## AlCl₃ adsorbed on single-layer WS₂ without a substrate, coverage 0.72 per nm², intact
RPA+rSE@PBEsol//r2SCAN+rVV10 results
remark: not checked against measurements; counts from the monomer, though the vapour can be largely dimers
E_slab+ads − E_slab − E_ads,free: -0.73 eV

## Rh(acac)3 adsorbed on α-Al₂O₃(0001), hydroxylated to 15.3 bridging OH per nm², coverage 0.73 per nm², intact
RPBE-D3//r2SCAN+rVV10 results
remark: not checked against measurements
E_slab+ads − E_slab − E_ads,free: -0.98 eV

## HfI₄ adsorbed on TiN(111) with a full monolayer of O at the next N lattice sites and 1/3 ML H bonded to the O, coverage 1.08 per nm², intact
r2SCAN+rVV10 results
remark: not checked against measurements; an idealized termination
E_slab+ads − E_slab − E_ads,free: -1.44 eV

## H₂O on wurtzite ZnO(0001) fluorinated with 5.6 nm⁻² bridging F, coverage 0.92 per nm², intact
r2SCAN+rVV10 results
remark: not checked against measurements; the slab has an unscreened polarization field; a bond of the surface opens
E_slab+ads − E_slab − E_ads,free: -1.15 eV

## BCl₃ adsorbate on W(110)
r2SCAN+rVV10//rev-vdW-DF2 results
remark: the same calculation in rev-vdW-DF2 missed its lab check
chemisorption or physisorption energy (negative if bound): -2.39 eV
formation energy E_f with respect to gaseous HCl, BH₃ and H₂: -4.80 eV

## MeCHO adsorbed on bare β-Mo2N(001), coverage 0.69 per nm², intact
vdW-DF2 results
remark: the same calculation in r2SCAN+rVV10 missed its lab check; the surface is metastable, as it has a lower form
E_slab+ads − E_slab − E_ads,free: -1.23 eV

## MgCp2 adsorbed on amorphous SiO2 with 4.1 Si-CH3 per nm², coverage 0.69 per nm², intact
HSE06-D3//r2SCAN+rVV10 results
remark: not checked against measurements; one small patch, and a learned potential made the glass
E_slab+ads − E_slab − E_ads,free: -0.62 eV

## BMe3 adsorbed on bare Si(100), with buckled dimers (p(2×2)), coverage 0.85 per nm², intact
RPBE-D3//r2SCAN+rVV10 results
remark: the same calculation in r2SCAN+rVV10 missed its lab check; at best metastable, as a reacted form is lower in r2SCAN+rVV10
E_slab+ads − E_slab − E_ads,free: -0.54 eV

## CH₂CO on Si-terminated CoSi₂(111)
optB88-vdW//rev-vdW-DF2 results
remark: the same calculation in rev-vdW-DF2 missed its lab check
chemisorption or physisorption energy (negative if bound): -1.64 eV
formation energy E_f with respect to gaseous CH₄, H₂O and H₂: 2.14 eV

## GaEt3 adsorbed on a free monolayer of h-BN, coverage 0.74 per nm², intact
RPBE-D3//r2SCAN+rVV10 results
remark: not checked against measurements
E_slab+ads − E_slab − E_ads,free: -0.65 eV

## HfCp(NMe2)3 adsorbed on a free monolayer of MoS2, with one top S in 16 missing, coverage 0.72 per nm², intact
r2SCAN+rVV10 results
remark: not checked against measurements; the gap nearly closes, so it's sensitive to the cell and method
E_slab+ads − E_slab − E_ads,free: -0.86 eV

## N₂H₄(ads) on Ru(0001) with an initial acetylacetonate coverage of 1.9 per nm², 1.59 nm² cell, acac: acetylacetonate
rev-vdW-DF2 results
remark: this method missed its lab check on clean surfaces
chemisorption or physisorption energy (negative if bound): -2.28 eV

## MgCp2 adsorbed on bare Mo(110), coverage 0.89 per nm², intact
rev-vdW-DF2 results
remark: the same calculation in r2SCAN+rVV10 missed its lab check; partly dissociated, with a bond stretched by over 18%
E_slab+ads − E_slab − E_ads,free: -2.62 eV

## benzene adsorbed on hydroxylated monoclinic HfO2(-111), with 2.3 terminal OH and 2.3 bridging OH per nm², coverage 0.76 per nm², intact
rev-vdW-DF2//r2SCAN+rVV10 results
remark: not checked against measurements
E_slab+ads − E_slab − E_ads,free: -0.53 eV

## Al(N(CH₃)₂)I2 bound to the Al termination of γ-TiAl(110)
optB88-vdW//rev-vdW-DF2 results
remark: the same calculation in rev-vdW-DF2 missed its lab check; some starts fell apart, so it may be short-lived
chemisorption or physisorption energy (negative if bound): -2.62 eV
ΔE_f (vs. Al(s), CH₄(g), NH₃(g), HI(g), H₂(g)): -3.22 eV

## CpH* on HfN(100) (Hf/N termination)
rev-vdW-DF2 results
remark: this method missed its lab check; the program warned about an electronic state
chemisorption or physisorption energy (negative if bound): -1.72 eV
formation energy (reference species: CH₄(g), H₂(g)): 4.28 eV

## InMe3 adsorbed on hydroxylated bixbyite Y2O3(111), with 3.1 bridging OH per nm², coverage 0.52 per nm², intact
r2SCAN+rVV10 results
remark: not checked against measurements
E_slab+ads − E_slab − E_ads,free: -1.96 eV

## TMA/Re(0001) (clean surface), coverage 0.95 per nm², intact
r2SCAN+rVV10 results
remark: this method missed its lab check; counts from the monomer, though the vapour can be largely dimers
E_slab+ads − E_slab − E_ads,free: -2.19 eV

## adsorbed CH₃I on Si-terminated tetragonal MoSi₂(112)
rev-vdW-DF2 results
remark: this method missed its lab check
chemisorption or physisorption energy (negative if bound): -0.53 eV
formation energy E_f with respect to gaseous CH₄, HI and H₂: 0.13 eV

## GeH₄ adsorbed on OH-terminated 4H-SiC(0001), with one OH on each top Si atom, coverage 1.02 per nm², intact
RPBE-D3//r2SCAN+rVV10 results
remark: not checked against measurements; an idealized termination
E_slab+ads − E_slab − E_ads,free: -0.20 eV

## H₂(ads) on Ir(111) with an initial acetylacetonate coverage of 1.9 per nm², 1.61 nm² cell, acac: acetylacetonate
optB88-vdW//rev-vdW-DF2 results
remark: the same calculation in rev-vdW-DF2 missed its lab check on clean surfaces; an adsorbed state may be short-lived
chemisorption or physisorption energy (negative if bound): -0.12 eV

## SiMe3(OH) adsorbed on hydroxylated anatase TiO2(001), with 4.7 terminal OH per nm², coverage 0.78 per nm², intact
RPBE-D3//r2SCAN+rVV10 results
remark: not checked against measurements; the real surface's reconstruction is left out
E_slab+ads − E_slab − E_ads,free: -0.95 eV

## H₂O₂ on the hydroxylated (1̄11) facet of monoclinic-phase ZrO₂ bearing 4.5 bridging OH nm⁻², coverage 0.75 per nm², intact
HSE06-D3//r2SCAN+rVV10 results
remark: not checked against measurements; at best metastable, as a reacted form is lower in r2SCAN+rVV10; a bond of the surface opens
E_slab+ads − E_slab − E_ads,free: -1.40 eV

## CH₃ adsorbed on the C-precovered (9.5 nm⁻²), Al/Sc-terminated Al₃Sc(111) surface, 1.16 nm² cell
optB88-vdW//rev-vdW-DF2 results
remark: the same calculation in rev-vdW-DF2 missed its lab check on clean surfaces; the surface itself rearranges; the layer rearranges into a lower form than its reference; an adsorbed state may be short-lived; may include a further rebuilding of the surface
chemisorption or physisorption energy (negative if bound): -2.20 eV
ΔΔE_ads vs. clean surface (positive = weaker binding): -0.05 eV